Computed values

* Ca8RuAg2 (Cm): r2SCAN meta-GGA V/N 32.6 Å³ per atom
* KHgSb (P63/mmc): r2SCAN+rVV10 V/N 33.4 Å³ per atom